Relaxed structures from a DFT study of the etch step (*O)3Si(OCH3) + HF(g) + HF(g) → (*O)2SiF(OCH3) + *OH + HF(g) (HF breaking the Si-O back bond, with a second HF as the proton's relay) on α-cristobalite SiO2(101) with 4.9 OCH3 per nm²

They can include metastable forms, forms that only their symmetry keeps from distorting, and reference structures, such as a clean host or a free molecule. Many lattices were held, and may come from another functional. Learned potentials proposed many of the starting structures, and made any amorphous part.

A slab (8 C, 2 F, 34 H, 64 O and 32 Si atoms), relaxed in r2SCAN+rVV10 with the first 40 atoms held:
140
Lattice="12.8567 0 0 -2.0524 12.6918 0 0 0 25" pbc="T T F"
H 7.08 2.814 6
H 3.353 5.987 6
H -0.375 9.16 6
H 8.755 12.333 6
H 1.73 0.184 6.474
H 10.859 3.357 6.474
H 7.132 6.53 6.474
H 3.405 9.703 6.474
O 5.86 1.102 7.332
O 2.133 4.275 7.332
O 11.262 7.448 7.332
O 7.535 10.621 7.332
Si 6.589 2.542 7.355
Si 2.862 5.715 7.355
Si -0.866 8.888 7.355
Si 8.264 12.061 7.355
Si 2.254 0.295 7.843
O 9.267 0.518 7.774
Si 11.383 3.467 7.843
O 5.539 3.691 7.774
Si 7.656 6.64 7.843
O 1.812 6.864 7.774
Si 3.929 9.813 7.843
O 10.941 10.037 7.774
O 0 2.816 7.898
O 9.129 5.989 7.898
O 5.402 9.162 7.898
O 1.675 12.335 7.898
Si 5.232 0.017 8.345
O 2.383 1.84 8.29
Si 1.505 3.19 8.345
O 11.512 5.013 8.29
Si 10.634 6.363 8.345
O 7.785 8.186 8.29
Si 6.907 9.536 8.345
O 4.058 11.358 8.29
O 7.806 2.577 8.414
O 4.078 5.75 8.414
O 0.351 8.923 8.414
O 9.481 12.096 8.414
Si 9.104 1.72 8.841
Si 5.375 4.891 8.843
Si 1.651 8.065 8.848
Si 10.777 11.237 8.842
O 10.408 2.673 8.87
O 6.681 5.844 8.868
O 2.953 9.023 8.867
O -0.773 12.19 8.869
O 5.27 0.648 9.836
O 1.538 3.831 9.828
O 10.671 6.996 9.831
O 6.947 10.169 9.832
O 8.903 1.118 10.33
O 5.161 4.274 10.317
O 1.469 7.475 10.338
O 10.554 10.635 10.321
Si 4.734 0.373 11.333
O 0.249 2.117 11.298
Si 0.993 3.552 11.322
O 9.372 5.294 11.317
Si 10.12 6.726 11.324
O 5.637 8.458 11.299
Si 6.398 9.881 11.322
O 1.946 11.626 11.328
O 9.083 7.888 11.738
O 5.355 11.049 11.732
Si 9.557 1.295 11.792
O 3.699 1.525 11.772
O 7.271 3.753 11.835
Si 5.803 4.426 11.792
O -0.046 4.706 11.753
Si 2.081 7.622 11.83
O -0.194 10.112 11.83
Si -1.665 10.782 11.796
O 11.017 0.625 11.879
O 3.556 6.975 11.917
O 9.665 2.837 12.241
O 5.96 5.983 12.191
O -1.506 12.334 12.219
Si 12.535 1.003 12.316
Si 8.762 4.181 12.308
Si 5.084 7.334 12.322
O 2.197 9.177 12.27
Si 1.298 10.521 12.304
O 5.966 0.407 12.387
O 2.22 3.591 12.371
O 11.339 6.769 12.382
O 7.61 9.936 12.386
O 8.588 0.504 12.848
Si 3.508 2.739 12.834
O 4.836 3.671 12.84
Si -0.227 5.909 12.828
O 1.098 6.843 12.842
Si 8.904 9.078 12.827
O 10.228 10.018 12.84
Si 5.206 12.234 12.818
O -0.236 1.611 13.809
O 8.77 4.801 13.8
O 5.214 7.923 13.82
O 1.29 11.162 13.795
O 3.218 2.227 14.335
O -0.508 5.387 14.328
O 8.635 8.535 14.32
H 3.861 10.121 14.343
O 5.174 11.746 14.344
H 9.153 0.544 14.38
H 0.678 3.716 14.711
H 6.483 6.528 14.707
H 9.733 6.812 14.734
H 4.365 0.557 14.801
H 7.545 3.448 14.83
H -0.339 10.3 14.77
C 0.736 10.465 14.907
H 1.024 0.434 14.962
C 0.006 0.835 14.982
C 8.478 4.009 14.955
C 5.66 7.201 14.965
C 4.305 10.849 15.025
H 12.139 0.019 15.074
C 4.21 1.585 15.142
H 5.163 2.121 15.111
C 0.481 4.714 15.11
H 1.416 5.284 15.133
C 9.613 7.837 15.095
H 10.583 8.346 15.056
H 1.23 9.496 15.051
H 9.295 3.309 15.154
F 9.474 0.706 15.268
H 4.835 6.623 15.396
H 3.52 11.417 15.528
H 6.019 7.927 15.695
H -0.103 1.497 15.842
H 8.368 4.685 15.804
H 4.899 10.315 15.769
H 0.89 11.078 15.797
H 8.06 1.018 16.087
H 0.091 4.628 16.126
H 9.262 7.823 16.129
H 3.846 1.574 16.171
F 7.267 1.327 16.488

A slab (8 C, 2 F, 34 H, 64 O and 32 Si atoms), relaxed in r2SCAN+rVV10 with the first 40 atoms held:
140
Lattice="12.8567 0 0 -2.0524 12.6918 0 0 0 25" pbc="T T F"
H 7.08 2.814 6
H 3.353 5.987 6
H -0.375 9.16 6
H 8.755 12.333 6
H 1.73 0.184 6.474
H 10.859 3.357 6.474
H 7.132 6.53 6.474
H 3.405 9.703 6.474
O 5.86 1.102 7.332
O 2.133 4.275 7.332
O 11.262 7.448 7.332
O 7.535 10.621 7.332
Si 6.589 2.542 7.355
Si 2.862 5.715 7.355
Si -0.866 8.888 7.355
Si 8.264 12.061 7.355
Si 2.254 0.295 7.843
O 9.267 0.518 7.774
Si 11.383 3.467 7.843
O 5.539 3.691 7.774
Si 7.656 6.64 7.843
O 1.812 6.864 7.774
Si 3.929 9.813 7.843
O 10.941 10.037 7.774
O 0 2.816 7.898
O 9.129 5.989 7.898
O 5.402 9.162 7.898
O 1.675 12.335 7.898
Si 5.232 0.017 8.345
O 2.383 1.84 8.29
Si 1.505 3.19 8.345
O 11.512 5.013 8.29
Si 10.634 6.363 8.345
O 7.785 8.186 8.29
Si 6.907 9.536 8.345
O 4.058 11.358 8.29
O 7.806 2.577 8.414
O 4.078 5.75 8.414
O 0.351 8.923 8.414
O 9.481 12.096 8.414
Si 9.099 1.719 8.835
Si 5.376 4.892 8.841
Si 1.651 8.065 8.849
Si 10.778 11.238 8.842
O 10.409 2.668 8.874
O 6.682 5.844 8.865
O 2.952 9.023 8.866
O -0.775 12.194 8.869
O 5.273 0.652 9.833
O 1.541 3.845 9.821
O 10.674 7.012 9.825
O 6.961 10.15 9.832
O 8.877 1.123 10.33
O 5.183 4.272 10.317
O 1.471 7.473 10.339
O 10.56 10.642 10.324
Si 4.762 0.415 11.346
O 0.321 2.134 11.343
Si 1.025 3.589 11.326
O 9.405 5.298 11.301
Si 10.129 6.747 11.319
Si 6.402 10.04 11.348
O 1.936 11.686 11.376
O 5.555 8.662 11.456
O 5.566 11.383 11.624
Si 9.606 1.295 11.738
O 9.083 7.896 11.746
O 11.07 0.648 11.768
O 3.755 1.614 11.754
Si 5.827 4.513 11.78
O -0.039 4.723 11.751
Si 2.092 7.643 11.826
O -0.17 10.123 11.815
Si -1.641 10.78 11.792
O 7.288 3.822 11.874
O 3.57 7.007 11.914
O 5.996 6.091 12.073
O 9.662 2.821 12.243
O -1.481 12.333 12.226
Si 12.566 1.001 12.303
Si 8.798 4.2 12.308
Si 5.081 7.408 12.35
O 2.202 9.197 12.253
Si 1.315 10.542 12.319
O 5.968 0.447 12.414
O 2.259 3.673 12.361
O 11.353 6.796 12.372
O 7.653 10.003 12.383
Si 3.553 2.823 12.814
Si -0.217 5.934 12.82
O 1.111 6.86 12.846
Si 8.912 9.105 12.818
O 10.261 10.014 12.843
O 8.724 0.457 12.909
O 4.857 3.791 12.855
Si 5.056 12.146 13.02
O 4.649 10.727 13.735
H 9.069 0.678 13.809
O 12.525 1.558 13.821
O 8.889 4.818 13.8
O 1.267 11.135 13.831
O 5.199 7.771 13.921
O 3.237 2.302 14.313
O -0.514 5.402 14.317
O 8.638 8.57 14.317
F 7.099 0.257 14.561
H 4.264 0.546 14.744
H 0.62 3.694 14.695
H 6.694 6.586 14.746
H 9.828 6.902 14.707
H -0.438 10.367 14.748
H 5.034 5.955 14.941
C 5.649 6.862 14.919
C 0.649 10.408 14.887
H 10.241 12.491 14.932
C -0.048 0.765 14.973
H 9.815 3.404 15.011
C 8.918 4.03 14.985
H 1.039 9.385 14.95
H 1.031 0.6 15.056
C 4.182 1.577 15.099
H 5.171 2.045 15.063
H 8.028 3.392 15.057
C 0.461 4.7 15.091
H 1.416 5.236 15.102
C 9.626 7.902 15.1
H 10.563 8.471 15.12
H 3.732 9.5 15.06
C 4.216 10.478 15.061
H 8.33 0.552 15.384
H 3.509 11.236 15.408
F 9.264 0.77 15.473
H 5.071 10.443 15.744
H 12.455 1.314 15.847
H 8.932 4.712 15.837
H 0.867 10.927 15.824
H 5.57 7.369 15.883
H 3.823 1.578 16.131
H 0.08 4.629 16.112
H 9.24 7.821 16.118

A slab (8 C, 2 F, 34 H, 64 O and 32 Si atoms), relaxed in r2SCAN+rVV10 with the first 40 atoms held:
140
Lattice="12.8567 0 0 -2.0524 12.6918 0 0 0 25" pbc="T T F"
H 7.08 2.814 6
H 3.353 5.987 6
H -0.375 9.16 6
H 8.755 12.333 6
H 1.73 0.184 6.474
H 10.859 3.357 6.474
H 7.132 6.53 6.474
H 3.405 9.703 6.474
O 5.86 1.102 7.332
O 2.133 4.275 7.332
O 11.262 7.448 7.332
O 7.535 10.621 7.332
Si 6.589 2.542 7.355
Si 2.862 5.715 7.355
Si -0.866 8.888 7.355
Si 8.264 12.061 7.355
Si 2.254 0.295 7.843
O 9.267 0.518 7.774
Si 11.383 3.467 7.843
O 5.539 3.691 7.774
Si 7.656 6.64 7.843
O 1.812 6.864 7.774
Si 3.929 9.813 7.843
O 10.941 10.037 7.774
O 0 2.816 7.898
O 9.129 5.989 7.898
O 5.402 9.162 7.898
O 1.675 12.335 7.898
Si 5.232 0.017 8.345
O 2.383 1.84 8.29
Si 1.505 3.19 8.345
O 11.512 5.013 8.29
Si 10.634 6.363 8.345
O 7.785 8.186 8.29
Si 6.907 9.536 8.345
O 4.058 11.358 8.29
O 7.806 2.577 8.414
O 4.078 5.75 8.414
O 0.351 8.923 8.414
O 9.481 12.096 8.414
Si 9.101 1.716 8.838
Si 5.377 4.891 8.843
Si 1.648 8.059 8.848
Si 10.771 11.238 8.841
O 10.407 2.669 8.86
O 6.678 5.85 8.865
O 2.949 9.023 8.869
O -0.772 12.184 8.869
O 1.567 3.875 9.807
O 10.718 7.04 9.809
O 6.939 10.155 9.846
O 5.264 0.593 9.868
O 8.901 1.107 10.318
O 5.2 4.263 10.319
O 1.473 7.409 10.315
O 10.491 10.658 10.321
O 9.262 5.457 11.244
O 0.442 2.107 11.305
Si 1.07 3.589 11.312
Si 10.139 6.804 11.291
Si 4.692 0.353 11.362
O 5.607 8.553 11.411
Si 6.432 9.941 11.363
O 1.849 11.634 11.378
O 11.136 0.696 11.68
Si 9.69 1.416 11.688
O 9.169 8.016 11.702
O -0.253 10.054 11.727
O 3.722 1.578 11.758
O 7.342 3.789 11.844
Si 5.87 4.451 11.78
O -0.046 4.663 11.755
Si 2.062 7.581 11.812
Si -1.68 10.795 11.772
O 5.518 11.2 11.8
O 9.883 3.013 11.883
O 3.561 6.992 11.929
O 5.987 6.023 12.133
Si 8.863 4.226 12.195
O 2.078 9.131 12.22
O -1.436 12.335 12.197
Si 12.614 1.008 12.254
O 2.311 3.709 12.343
Si 1.204 10.477 12.297
O 11.342 6.744 12.367
Si 5.083 7.35 12.351
O 7.636 9.962 12.436
O 5.856 0.293 12.504
Si 3.563 2.804 12.809
O 4.917 3.693 12.847
Si -0.235 5.872 12.817
O 1.106 6.777 12.838
Si 8.944 9.129 12.85
O 8.789 0.861 12.905
O 10.234 10.11 12.892
Si 4.676 11.742 13.051
O 3.799 10.511 13.604
O 9.014 4.699 13.739
H 9.25 0.814 13.756
O 12.555 1.575 13.772
O 1.03 11.058 13.807
O 5.22 7.802 13.9
O 3.224 2.293 14.307
O -0.538 5.357 14.319
O 8.688 8.518 14.321
F 5.408 12.168 14.427
H 10.289 3.283 14.584
H 0.608 3.655 14.689
H 9.797 6.797 14.701
H 0.439 9.278 14.74
H -0.803 10.552 14.655
H 4.023 0.435 14.773
C 9.358 3.817 14.805
H 6.644 6.566 14.78
C 0.267 10.361 14.787
C 0.003 0.794 14.928
H 5.156 1.806 14.946
C 5.619 6.913 14.94
H 10.253 12.542 14.928
H 1.078 0.592 14.972
H 8.555 3.094 14.989
H 4.951 6.047 15.002
H 10.647 8.329 15.026
H 2.952 9.262 14.965
C 3.592 10.147 14.958
C 4.116 1.484 15.072
C 0.434 4.654 15.096
H 1.383 5.201 15.124
C 9.679 7.817 15.074
H 6.841 12.412 15.269
F 9.692 0.18 15.447
H 4.541 9.893 15.436
H 3.099 10.952 15.513
H 9.506 4.422 15.701
H 12.563 1.372 15.804
H 0.573 10.72 15.773
H 5.573 7.465 15.881
H 3.838 1.585 16.124
H 0.042 4.568 16.111
H 9.344 7.791 16.113

A slab (8 C, 2 F, 34 H, 64 O and 32 Si atoms), relaxed in r2SCAN+rVV10 with the first 40 atoms held:
140
Lattice="12.8567 0 0 -2.0524 12.6918 0 0 0 25" pbc="T T F"
H 7.08 2.814 6
H 3.353 5.987 6
H -0.375 9.16 6
H 8.755 12.333 6
H 1.73 0.184 6.474
H 10.859 3.357 6.474
H 7.132 6.53 6.474
H 3.405 9.703 6.474
O 5.86 1.102 7.332
O 2.133 4.275 7.332
O 11.262 7.448 7.332
O 7.535 10.621 7.332
Si 6.589 2.542 7.355
Si 2.862 5.715 7.355
Si -0.866 8.888 7.355
Si 8.264 12.061 7.355
Si 2.254 0.295 7.843
O 9.267 0.518 7.774
Si 11.383 3.467 7.843
O 5.539 3.691 7.774
Si 7.656 6.64 7.843
O 1.812 6.864 7.774
Si 3.929 9.813 7.843
O 10.941 10.037 7.774
O 0 2.816 7.898
O 9.129 5.989 7.898
O 5.402 9.162 7.898
O 1.675 12.335 7.898
Si 5.232 0.017 8.345
O 2.383 1.84 8.29
Si 1.505 3.19 8.345
O 11.512 5.013 8.29
Si 10.634 6.363 8.345
O 7.785 8.186 8.29
Si 6.907 9.536 8.345
O 4.058 11.358 8.29
O 7.806 2.577 8.414
O 4.078 5.75 8.414
O 0.351 8.923 8.414
O 9.481 12.096 8.414
Si 9.106 1.72 8.843
Si 5.375 4.889 8.843
Si 1.65 8.065 8.847
Si 10.779 11.238 8.843
O 10.407 2.676 8.867
O 6.677 5.849 8.868
O 2.955 9.02 8.867
O -0.773 12.192 8.868
O 5.269 0.653 9.833
O 1.536 3.842 9.822
O 10.671 6.999 9.83
O 6.916 10.161 9.839
O 8.921 1.111 10.325
O 5.173 4.263 10.316
O 1.462 7.472 10.335
O 10.571 10.631 10.323
Si 4.741 0.391 11.336
O 0.265 2.126 11.306
Si 0.995 3.567 11.316
O 9.342 5.317 11.312
Si 10.118 6.733 11.323
Si 6.412 9.908 11.349
O 5.659 8.48 11.405
O 1.99 11.629 11.354
O -0.051 4.714 11.745
O 9.094 7.907 11.74
Si 9.576 1.291 11.794
O 3.689 1.536 11.76
O 7.287 3.743 11.847
Si 5.817 4.406 11.79
Si 2.074 7.625 11.825
O -0.153 10.123 11.818
Si -1.623 10.788 11.789
O 5.373 11.058 11.806
O 11.04 0.622 11.862
O 3.553 6.969 11.891
O 9.71 2.849 12.192
O 5.97 5.972 12.173
O -1.473 12.342 12.202
Si 12.552 0.999 12.31
Si 8.786 4.172 12.302
Si 5.07 7.297 12.323
O 2.221 9.172 12.261
Si 1.335 10.525 12.329
O 5.98 0.473 12.378
O 2.23 3.626 12.354
O 11.334 6.768 12.383
O 7.658 9.981 12.373
O 8.602 0.53 12.834
Si 3.5 2.75 12.823
O 4.84 3.668 12.841
Si -0.229 5.91 12.828
O 1.098 6.843 12.841
Si 8.941 9.107 12.818
O 10.276 10.025 12.844
Si 5.218 12.311 12.814
O -0.228 1.579 13.819
O 8.824 4.763 13.806
O 1.309 11.163 13.813
O 5.135 7.757 13.898
O 3.171 2.24 14.315
O -0.513 5.38 14.323
O 8.636 8.58 14.314
O 4.96 11.832 14.358
H 6.002 10.023 14.485
H 0.704 3.735 14.725
H 6.777 6.713 14.655
H 9.714 6.842 14.723
H 3.993 8.575 14.691
H 4.309 0.563 14.803
H -0.384 10.493 14.819
H 1.18 0.5 14.895
C 5.741 6.929 14.918
C 0.708 10.496 14.924
C 0.127 0.787 14.952
H 8.047 3.201 14.973
H 9.823 3.379 14.995
C 8.873 3.92 14.963
H 5.178 5.999 15.031
H 1.079 9.473 15.016
C 5.894 10.96 15.032
H 10.309 12.58 15.019
C 0.478 4.727 15.122
C 9.59 7.859 15.102
H 10.561 8.365 15.1
H 6.868 11.449 15.121
C 4.125 1.583 15.156
H 5.068 2.133 15.188
H 1.397 5.32 15.163
F 3.393 8.977 15.311
H 6.962 0.381 15.392
H -0.032 1.396 15.844
H 8.797 4.562 15.842
H 5.702 7.497 15.848
H 0.98 11.045 15.827
F 7.073 1.081 16.031
H 5.483 10.757 16.02
H 0.072 4.63 16.13
H 9.21 7.825 16.125
H 3.706 1.545 16.163

A slab (8 C, 2 F, 34 H, 64 O and 32 Si atoms), relaxed in r2SCAN+rVV10 with the first 40 atoms held:
140
Lattice="12.8567 0 0 -2.0524 12.6918 0 0 0 25" pbc="T T F"
H 7.08 2.814 6
H 3.353 5.987 6
H -0.375 9.16 6
H 8.755 12.333 6
H 1.73 0.184 6.474
H 10.859 3.357 6.474
H 7.132 6.53 6.474
H 3.405 9.703 6.474
O 5.86 1.102 7.332
O 2.133 4.275 7.332
O 11.262 7.448 7.332
O 7.535 10.621 7.332
Si 6.589 2.542 7.355
Si 2.862 5.715 7.355
Si -0.866 8.888 7.355
Si 8.264 12.061 7.355
Si 2.254 0.295 7.843
O 9.267 0.518 7.774
Si 11.383 3.467 7.843
O 5.539 3.691 7.774
Si 7.656 6.64 7.843
O 1.812 6.864 7.774
Si 3.929 9.813 7.843
O 10.941 10.037 7.774
O 0 2.816 7.898
O 9.129 5.989 7.898
O 5.402 9.162 7.898
O 1.675 12.335 7.898
Si 5.232 0.017 8.345
O 2.383 1.84 8.29
Si 1.505 3.19 8.345
O 11.512 5.013 8.29
Si 10.634 6.363 8.345
O 7.785 8.186 8.29
Si 6.907 9.536 8.345
O 4.058 11.358 8.29
O 7.806 2.577 8.414
O 4.078 5.75 8.414
O 0.351 8.923 8.414
O 9.481 12.096 8.414
Si 9.105 1.72 8.844
Si 5.376 4.89 8.843
Si 1.65 8.065 8.847
Si 10.779 11.238 8.844
O 10.407 2.676 8.867
O 6.678 5.849 8.868
O 2.955 9.02 8.867
O -0.773 12.192 8.867
O 5.262 0.646 9.839
O 1.526 3.845 9.819
O 10.67 7.003 9.829
O 6.933 10.164 9.834
O 8.916 1.12 10.33
O 5.175 4.268 10.318
O 1.461 7.47 10.334
O 10.57 10.638 10.326
Si 4.714 0.394 11.339
O 0.237 2.137 11.304
Si 0.972 3.576 11.31
O 9.314 5.323 11.288
Si 10.095 6.739 11.312
Si 6.385 9.918 11.328
O 1.926 11.65 11.349
O 5.602 8.502 11.356
O -0.073 4.73 11.729
O 9.072 7.918 11.721
O 5.364 11.094 11.742
Si 9.547 1.301 11.808
O 3.689 1.564 11.761
Si 5.799 4.433 11.799
Si 2.053 7.638 11.83
Si -1.653 10.8 11.804
O 11.012 0.636 11.897
O 7.267 3.77 11.891
O 3.528 6.976 11.929
O -0.188 10.127 11.865
O 9.684 2.861 12.208
O 5.952 6.004 12.164
O -1.501 12.356 12.214
Si 12.53 1.017 12.322
O 2.207 3.646 12.345
Si 8.775 4.194 12.307
Si 5.053 7.33 12.311
O 2.198 9.189 12.25
Si 1.308 10.54 12.343
O 5.936 0.438 12.405
O 11.298 6.765 12.389
O 7.604 9.959 12.384
O 8.56 0.546 12.841
Si 3.479 2.777 12.822
O 4.812 3.706 12.848
Si -0.254 5.918 12.819
O 1.062 6.864 12.84
Si 8.905 9.103 12.813
O 10.223 10.044 12.844
Si 5.196 12.294 12.815
O -0.233 1.617 13.821
O 8.859 4.814 13.8
O 1.323 11.169 13.831
O 5.177 7.833 13.868
O 3.123 2.278 14.31
O -0.533 5.371 14.312
O 8.614 8.556 14.304
O 4.973 11.734 14.329
H 4.86 1.135 14.602
H 4.097 8.761 14.628
H 0.804 3.816 14.709
H 6.725 6.701 14.683
H 9.838 6.925 14.74
H 6.25 10.116 14.681
H 1.147 0.41 14.805
H 10.081 3.577 14.936
C 5.693 6.973 14.909
H 1.015 9.404 14.915
C 0.757 10.467 14.945
H -0.333 10.585 14.942
C 0.166 0.865 14.966
C 9.087 4.031 14.971
H 5.078 6.074 15
H 6.957 11.725 14.987
H 8.329 3.247 15.078
C 0.483 4.774 15.124
C 9.603 7.922 15.12
C 6.051 11.118 15.065
H 12.29 0.084 15.198
C 4.027 1.568 15.161
H 1.348 5.44 15.21
H 10.521 8.519 15.154
F 3.524 9.218 15.235
H 3.747 11.778 15.515
H 3.486 0.755 15.643
H 0.23 1.556 15.808
H 9.029 4.7 15.832
H 5.65 7.542 15.837
H 4.419 2.245 15.924
H 1.18 10.896 15.853
H 0.057 4.616 16.116
H 9.194 7.843 16.129
H 5.732 11.056 16.105
F 3.339 11.951 16.351

A slab (8 C, 2 F, 34 H, 64 O and 32 Si atoms), relaxed in r2SCAN+rVV10 with the first 40 atoms held:
140
Lattice="12.8567 0 0 -2.0524 12.6918 0 0 0 25" pbc="T T F"
H 7.08 2.814 6
H 3.353 5.987 6
H -0.375 9.16 6
H 8.755 12.333 6
H 1.73 0.184 6.474
H 10.859 3.357 6.474
H 7.132 6.53 6.474
H 3.405 9.703 6.474
O 5.86 1.102 7.332
O 2.133 4.275 7.332
O 11.262 7.448 7.332
O 7.535 10.621 7.332
Si 6.589 2.542 7.355
Si 2.862 5.715 7.355
Si -0.866 8.888 7.355
Si 8.264 12.061 7.355
Si 2.254 0.295 7.843
O 9.267 0.518 7.774
Si 11.383 3.467 7.843
O 5.539 3.691 7.774
Si 7.656 6.64 7.843
O 1.812 6.864 7.774
Si 3.929 9.813 7.843
O 10.941 10.037 7.774
O 0 2.816 7.898
O 9.129 5.989 7.898
O 5.402 9.162 7.898
O 1.675 12.335 7.898
Si 5.232 0.017 8.345
O 2.383 1.84 8.29
Si 1.505 3.19 8.345
O 11.512 5.013 8.29
Si 10.634 6.363 8.345
O 7.785 8.186 8.29
Si 6.907 9.536 8.345
O 4.058 11.358 8.29
O 7.806 2.577 8.414
O 4.078 5.75 8.414
O 0.351 8.923 8.414
O 9.481 12.096 8.414
Si 9.107 1.72 8.844
Si 5.374 4.89 8.84
Si 10.776 11.237 8.841
O 10.408 2.678 8.867
O 6.678 5.847 8.869
Si 1.652 8.066 8.852
O 2.955 9.023 8.866
O -0.774 12.19 8.868
O 5.252 0.62 9.846
O 1.547 3.854 9.816
O 10.668 7.003 9.828
O 6.932 10.167 9.835
O 8.935 1.123 10.334
O 5.162 4.26 10.31
O 1.488 7.482 10.349
O 10.542 10.631 10.315
O 0.312 2.142 11.319
Si 1.027 3.589 11.32
O 9.363 5.329 11.339
Si 10.129 6.75 11.327
Si 6.43 9.932 11.347
Si 4.755 0.401 11.366
O 5.66 8.514 11.411
O 2.012 11.651 11.512
O 9.102 7.92 11.746
O -0.147 10.116 11.712
Si 9.604 1.312 11.797
O 3.711 1.568 11.753
O 7.289 3.745 11.811
Si 5.828 4.428 11.771
O -0.033 4.724 11.752
Si 2.091 7.643 11.845
Si -1.613 10.786 11.763
O 5.4 11.097 11.783
O 11.072 0.655 11.858
O 3.574 6.995 11.931
O 6.003 5.998 12.121
O 9.713 2.868 12.208
O -1.449 12.343 12.16
Si 12.593 1.003 12.302
O 2.273 3.666 12.347
Si 8.775 4.182 12.301
Si 5.102 7.315 12.324
O 2.224 9.188 12.291
O 6.027 0.53 12.366
O 11.356 6.793 12.374
O 7.671 9.999 12.376
Si 1.276 10.501 12.384
O 8.648 0.539 12.848
Si 3.54 2.774 12.814
Si -0.216 5.927 12.826
Si 8.958 9.127 12.82
O 10.296 10.037 12.836
Si 5.251 12.344 12.797
O 4.854 3.729 12.853
O 1.118 6.843 12.85
O -0.163 1.562 13.818
O 8.741 4.77 13.81
O 5.224 7.738 13.908
O 0.936 10.958 13.887
O 3.296 2.136 14.272
O -0.524 5.397 14.319
O 8.656 8.607 14.319
O 4.957 11.85 14.33
H 6.911 6.677 14.534
H 2.175 12.516 14.504
H 6.084 10.107 14.566
H 0.665 3.734 14.708
H 1.002 0.175 14.843
H 7.432 3.447 14.776
H 9.741 6.878 14.751
H 4.108 8.489 14.778
C 0.059 0.72 14.949
C 8.397 3.943 14.925
C 5.902 6.905 14.876
C 1.777 11.566 14.869
H 5.34 5.98 15.032
H 12.097 0.003 15.074
H 9.167 3.182 15.089
C 0.445 4.724 15.119
C 9.621 7.904 15.111
H 10.591 8.41 15.087
H 2.586 10.891 15.15
C 5.905 11.057 15.072
H 1.369 5.309 15.185
H 6.849 11.599 15.177
H 6.522 0.365 15.26
H 3.607 3.892 15.373
F 3.536 8.862 15.443
C 3.479 2.812 15.513
H 1.156 11.769 15.744
F 6.311 1.111 15.82
H 0.105 1.36 15.832
H 8.337 4.584 15.806
H 5.944 7.471 15.806
H 4.362 2.407 16.011
H 2.595 2.645 16.133
H 0.026 4.612 16.121
H 9.252 7.889 16.138
H 5.467 10.867 16.051

A slab (8 C, 2 F, 34 H, 64 O and 32 Si atoms), relaxed in r2SCAN+rVV10 with the first 40 atoms held:
140
Lattice="12.8567 0 0 -2.0524 12.6918 0 0 0 25" pbc="T T F"
H 7.08 2.814 6
H 3.353 5.987 6
H -0.375 9.16 6
H 8.755 12.333 6
H 1.73 0.184 6.474
H 10.859 3.357 6.474
H 7.132 6.53 6.474
H 3.405 9.703 6.474
O 5.86 1.102 7.332
O 2.133 4.275 7.332
O 11.262 7.448 7.332
O 7.535 10.621 7.332
Si 6.589 2.542 7.355
Si 2.862 5.715 7.355
Si -0.866 8.888 7.355
Si 8.264 12.061 7.355
Si 2.254 0.295 7.843
O 9.267 0.518 7.774
Si 11.383 3.467 7.843
O 5.539 3.691 7.774
Si 7.656 6.64 7.843
O 1.812 6.864 7.774
Si 3.929 9.813 7.843
O 10.941 10.037 7.774
O 0 2.816 7.898
O 9.129 5.989 7.898
O 5.402 9.162 7.898
O 1.675 12.335 7.898
Si 5.232 0.017 8.345
O 2.383 1.84 8.29
Si 1.505 3.19 8.345
O 11.512 5.013 8.29
Si 10.634 6.363 8.345
O 7.785 8.186 8.29
Si 6.907 9.536 8.345
O 4.058 11.358 8.29
O 7.806 2.577 8.414
O 4.078 5.75 8.414
O 0.351 8.923 8.414
O 9.481 12.096 8.414
Si 9.104 1.721 8.837
Si 5.375 4.89 8.842
Si 1.651 8.065 8.847
Si 10.777 11.238 8.845
O 10.409 2.674 8.868
O 6.68 5.846 8.868
O 2.954 9.023 8.867
O -0.772 12.19 8.869
O 5.276 0.642 9.84
O 1.54 3.824 9.831
O 10.675 6.997 9.832
O 6.935 10.163 9.838
O 8.893 1.114 10.315
O 5.162 4.264 10.312
O 1.469 7.469 10.336
O 10.558 10.642 10.328
Si 4.731 0.346 11.331
O 0.322 2.074 11.326
Si 1.021 3.531 11.332
O 9.4 5.272 11.309
Si 10.138 6.708 11.326
O 5.655 8.428 11.312
Si 6.406 9.855 11.331
O 1.953 11.594 11.296
O 11.02 0.595 11.809
Si 9.559 1.276 11.776
O 3.696 1.492 11.783
O 7.296 3.732 11.799
Si 5.824 4.397 11.778
O -0.036 4.666 11.772
Si 2.087 7.601 11.826
O 9.089 7.855 11.754
O -0.193 10.106 11.835
Si -1.667 10.773 11.809
O 5.349 10.999 11.781
O 3.564 6.956 11.901
O 9.698 2.819 12.218
O 5.97 5.952 12.191
Si 12.514 0.987 12.311
Si 8.784 4.154 12.29
Si 5.09 7.299 12.32
O 2.196 9.155 12.275
Si 1.304 10.506 12.291
O -1.524 12.315 12.268
O 5.951 0.36 12.403
O 2.259 3.594 12.368
O 11.361 6.746 12.38
O 7.623 9.914 12.388
O 8.585 0.506 12.813
Si 3.53 2.719 12.836
O 4.876 3.627 12.83
Si -0.213 5.879 12.836
O 1.115 6.81 12.839
Si 8.912 9.05 12.836
O 10.238 9.984 12.845
Si 5.237 12.247 12.792
O 12.487 1.635 13.79
O 8.771 4.76 13.788
O 5.206 7.866 13.832
O 1.322 11.175 13.769
H 3.925 10.111 14.14
O 3.242 2.231 14.344
O -0.493 5.371 14.34
O 8.631 8.516 14.33
O 5.192 11.758 14.359
H 10.751 0.863 14.67
H 0.611 3.645 14.735
H 6.579 6.59 14.74
H 9.731 6.792 14.737
H -0.359 10.399 14.728
H 4.366 0.553 14.823
H 7.287 3.678 14.79
C 11.808 1.037 14.894
C 8.335 3.973 14.902
C 5.624 7.081 14.949
C 0.714 10.548 14.893
C 4.31 10.768 14.919
H 8.95 3.073 15.009
H 5.183 2.113 15.124
C 0.477 4.661 15.115
H 1.443 5.179 15.105
C 9.601 7.812 15.109
H 10.569 8.326 15.091
H 1.18 9.577 15.103
H 12.274 0.085 15.168
C 4.225 1.586 15.155
H 4.871 6.327 15.199
H 6.081 12.398 15.34
H 3.487 11.271 15.429
H 4.891 10.176 15.626
H 11.879 1.724 15.738
H 8.437 4.579 15.803
H 5.755 7.755 15.797
H 0.848 11.204 15.756
F 8.667 0.146 16.041
H 0.108 4.619 16.141
H 9.236 7.781 16.137
H 3.864 1.592 16.184
H 7.728 1.299 16.599
F 7.108 1.969 16.848
